Simulation summary

1. gas-phase reaction Cu(hfac)(cod) → Cu(hfac) + cod, cod: 1,5-cyclooctadiene, hfac: hexafluoroacetylacetonate: RPBE//PBE0-D3(BJ) (remark: not checked against measurements) reaction enthalpy at 298 K 138.2 kJ/mol
2. zinc-blende CdS [F-43m], Mo on Cd's site: r²SCAN with HSE06 band edges (remark: less sure for a partly filled d or f shell) transition level above valence band (+2/+1) 1.45 eV, transition level below conduction band (+2/+1) 0.66 eV
3. β-Si3N4 [P63/m], B on Si's site next to C on Si's site, charge 0, C1 symmetry, local vibrational mode: the highest of 5, mainly a stretch of N-C: r2SCAN meta-GGA isotope shift of the harmonic wavenumber (¹³C in place of ¹²C at the defect's C) -31.3 cm-1, isotope shift of the harmonic wavenumber (¹⁵N in place of ¹⁴N at an N 1.34 Å from the defect's C) -13.6 cm-1
4. Cu self-diffusion along the Σ13 (320)[001] symmetric tilt grain boundary in fcc Cu: RPBE (remark: the same calculation in r2SCAN missed its lab check; may depend on the cell's width) activation energy including any defect formation (along [2-30]) 0.68 eV, activation energy in the easiest direction minus the bulk's -1.11 eV